DFT results

According to HSE06 ΔSCF on r²SCAN+rVV10 geometries, an O atom (in C5H13OSi; bonded to C and Si; accepting 2 H bonds from O) of the adsorbed product of the step O-SiMe2(NMe2)* + iPrOH → O-SiMe2(OiPr)* + HNMe2 (earlier: SiMe2(NMe2)2 binds at O-H and loses NMe2 as HNMe2) on hydroxylated α-cristobalite SiO2(101) (single silanols, 4.9 OH/nm²) (surface concentration Γ = 0.61 nm⁻²) (remark: its lab check passed, but had no case like this; the product may have lower forms) has an O 1s core ionization energy (relative to the vacuum level of the surface with no adsorbate, calibrated using one experimental peak) of 538.07 eV and a binding energy offset of the oxygen 1s photoemission peak from the substrate's own peak of 0.12 eV.
According to PBEsol ΔSCF on r²SCAN+rVV10 geometries, a surface O atom (bonded to 2 Al; 3.7 Å below the adsorbate-free surface's top heavy atom) beside reacted H2O (split into OH (on Al) and H (on O)) on bare amorphous Al2O3 (coverage 0.90 per nm²) (remark: one small patch, and a learned potential made the glass; other products may be lower) has an O 1s core ionization energy (relative to the vacuum level of the surface with no adsorbate, calibrated using one experimental peak) of 535.62 eV and a binding energy offset of the oxygen 1s photoemission peak from the substrate's own peak of -1.27 eV.
According to HSE06 ΔSCF on r²SCAN+rVV10 geometries, a surface O atom (bonded to 2 Hf; 3.6 Å below the adsorbate-free surface's top heavy atom) beside intact adsorbed SiMe2(NMe2)2 on monoclinic HfO2 (-111) surface after fluorination (18.3 × 10¹⁴ F atoms/cm²) (surface concentration Γ = 0.76 nm⁻²) (remark: its lab check passed, but had no case like this; the surface is metastable, as it has a lower form; a bond of the surface opens) has an O 1s core ionization energy (relative to the vacuum level of the surface with no adsorbate, calibrated using one experimental peak) of 536.91 eV and a binding energy offset of the oxygen 1s photoemission peak from the substrate's own peak of -1.04 eV.